Computed values

Formula, System, Functional, Remark, Result
bare Ru(0001), "reaction HfCp(NMe2)3 → C11H22HfN3* + H* (by C-H scission; HfCp(NMe2)3 = (cyclopentadienyl)tris(dimethylamido)hafnium) at a full inhibitor layer of (dimethylamino)trimethylsilane (bound by SiMe3(NMe2) → SiC5H14N* + ½ H2; 1.9 per nm²), 1.57 nm² cell, gas at 10 Pa", transition-state theory on rev-vdW-DF2//r2SCAN+rVV10, "not checked against measurements; an unconfirmed saddle; the inhibitors move aside, over an unknown barrier; with estimated vibrations", "Arrhenius activation energy for reaction from the adsorbed state (250 °C) 1.07 eV; log10 k_fwd (k_fwd in s⁻¹, adsorbed reactant) at 250 °C -1.9"
bare (100) face of TiN, "reaction GaCl3 → GaCl2* + Cl* at a full inhibitor layer of butanethiol (bound by BuSH → C4H9S* + ½ H2; 5.6 per nm²), surface cell area 1.78 nm², p = 10 Pa", transition-state theory on r2SCAN+rVV10, "not checked against measurements; from a constrained structure, not a true saddle; other bonds change too; the inhibitors move aside, over an unknown barrier; the product can fall back, so it assumes a further step that takes 1 s; the reference layer relaxed to a lower form; the top may be a constrained point on the way into the layer; with estimated vibrations", "common logarithm of the net per-site reaction rate in s⁻¹ at 150 °C, competition from other reactions ignored -19.4; common logarithm of the net per-site reaction rate in s⁻¹ at 250 °C, competition from other reactions ignored -18.1; common logarithm of the net per-site reaction rate in s⁻¹ at 350 °C, competition from other reactions ignored -17.2"
W(110) (clean surface), "reaction MoCl5 → MoCl5* (between the inhibitors) at a full inhibitor layer of FC6H4NH2 (bound by FC6H4NH2 → C6H5NF* + ½ H2; 2.7 per nm²), surface cell area 1.48 nm², p = 10 Pa", transition-state theory on r2SCAN+rVV10, "not checked against measurements; each molecule is taken to wait as the bound ion; from a constrained structure, not a true saddle; the inhibitors move aside, over an unknown barrier; the top may be a constrained point on the way into the layer; with estimated vibrations", "log kb (base 10, backward reaction, s⁻¹) at 400 °C -7.9; log10 of the reaction probability per impingement at T = 400 °C -3.6"
Cu(111) (clean surface), "reaction Ru(tmm)(CO)3 → Ru(tmm)(CO)2* + CO* (Ru(tmm)(CO)3 = tricarbonyl(trimethylenemethane)ruthenium) at a full inhibitor layer of hexafluoroacetylacetone (enol) (bound by Hhfac → C5HO2F6* + ½ H2; 2.7 per nm²), less one molecule per cell,, surface cell area 1.48 nm², p = 10 Pa", transition-state theory on r2SCAN+rVV10, "not checked against measurements; the inhibitors move aside, over an unknown barrier; the product can fall back, so it assumes a further step that takes 1 s; with estimated vibrations", "common logarithm of the net per-site reaction rate in s⁻¹ at 150 °C, competition from other reactions ignored 3.1"
a-HfO2 slab with 6.7 surface OH per nm², "reaction [C4H9S]* + HfCpCl3 → Cl* + [C4H9S]Hf(C5H5)Cl2 (HfCpCl3 = trichloro(cyclopentadienyl)hafnium) at a full inhibitor layer of butanethiol (bound by BuSH + OH* → C4H9S* + H2O; 3.3 per nm²), less one molecule per cell,, A = 1.19 nm² per cell", r2SCAN+rVV10, not checked against measurements; an unconfirmed saddle; one patch of a glass that a learned potential made, TS energy relative to separated reactants -0.34 eV; Ea from the adsorbed state 1.15 eV
a-SiO2 slab with 4.1 surface OH per nm², "reaction O-[C3H9Si]* + Ta(NtBu)(NMe2)3 → O-Ta(NtBu)(NMe2)2* + [C3H9Si]NMe2 (Ta(NtBu)(NMe2)3 = (tert-butylimido)tris(dimethylamido)tantalum) at a full inhibitor layer of (dimethylamino)trimethylsilane (bound by SiMe3(NMe2) + H* → SiC3H9* + C2H7N; 2.8 per nm²), less one molecule per cell,, surface cell area 1.45 nm², p = 10 Pa", transition-state theory on ωB97M-V//r2SCAN+rVV10, "not checked against measurements; from a constrained structure, not a true saddle; one patch of a glass that a learned potential made; the slab has a lower form; the true top may be higher; with estimated vibrations", "common logarithm of the net per-site reaction rate in s⁻¹ at 150 °C, competition from other reactions ignored -13.5; common logarithm of the net per-site reaction rate in s⁻¹ at 250 °C, competition from other reactions ignored -11.6; common logarithm of the net per-site reaction rate in s⁻¹ at 350 °C, competition from other reactions ignored -10.3"